Formula  Space group  System  Functional  Remark  Result  lab value
V2N3  P-3m1  Ni substituting for V, 1 in 14  MACE-MPA-0 (machine-learned potential)  -  energy of substitution 2.71 eV  -
Ga3PAs2  Imm2  (010) surface, 17.8 Å film  r2SCAN  -  EA 4.02 eV  -
pyrite-type ruthenium disulfide  -  neutral Ru vacancy (VRu), ruthenium-rich, 24 atoms/cell  LDA  doubtful: it includes the strain energy of another functional's geometry  defect formation enthalpy ΔHf 3.90 eV  -
ilmenite-type magnesium metagermanate  R-3, no. 148  -  PBE  -  lattice parameter along the a axis 5.010 Å; unit-cell edge length c 13.91 Å; ρ 4.777 g/cc; average nearest-neighbor distance 1.920 Å; mean bond length at the Ge site for 6-fold coordination 1.935 Å  a = 4.94, c = 13.76 Å (hexagonal, single crystal), density 4.97 g/cm³ (ilmenite)
TiNb2Al8  C2/m  -  PET-OMat-S (machine-learned potential)  -  arithmetic mean of the Voigt and Reuss shear moduli 80.42 GPa; polycrystalline Young's modulus (Hill) 196.7 GPa; maximum zone-centre vibrational frequency of the computational cell 344.1 cm^-1; E_mix (ref. Nb3Al8 and Ti3Al8, both C2/m) 4.614 meV per atom  -
SnGeCr4Si2Se12  -  sheet  r2SCAN+rVV10  doubtful: it includes the strain energy of another functional's geometry  mixing enthalpy ΔH_mix with respect to GeCr2SiSe6 and SnCr2SiSe6 in the same 2D structure 1.184 meV per atom  -
Rb4MoSe4  P-43m, no. 215  -  PBE  -  formation energy -0.82 eV per atom  -
ZrPtGe2  Pmn21  -  MACE-MPA-0 (machine-learned potential)  -  atomic volume 18.5 Å3/atom  -